r2SCAN run on K3Br2Cl [Cmcm] finished: formation energy = -2.10 eV/atom
MACE-MPA-0 (machine-learned potential) run on TaNb2V2Mo [Cmmm] finished: formation energy = 0.02 eV/atom
PBEsol run on CaSr3S3O [P4/mmm] finished: formation energy = -2.19 eV/atom
PET-OMAD-S+D3(BJ) (machine-learned potential) run on LaLiNI [R3m] finished: formation energy = -1.32 eV/atom